Calculated properties

According to DFT-PBEsol, Hf1 O8 Ti1 Zr2 [C222] (+3% biaxial strain parallel to (010)) has a longest O bond length in the first coordination shell of 2.133 Å and a lattice strain perpendicular to the (010) planes of -3.618 %. According to DFT-PBEsol, AuSb3O6 [P2/m] (at 10 GPa) has a longest O bond length in the first coordination shell of 2.353 Å and a ΔV/V_0 of -10.70 %.